According to DFT-PBE, LuCoAl (Amm2, orthorhombic) has a cell parameter a of 8.329 angstrom, a cell length b of 5.309 angstrom and a lattice parameter c of 9.074 angstrom.

At the DFT-PBE level, Mn2NiZnAl4 (Pmmm, orthorhombic) (biaxial ε∥ = -1.5%, (001) plane) shows a cell parameter a of 2.766 angstrom, a cell length b of 5.528 angstrom, a lattice parameter c of 6.948 angstrom, a density ρ of 5.344 g/cc, a mean distance to the closest neighbouring atom of 2.592 angstrom and a minimum first-shell distance around Mn of 2.569 angstrom.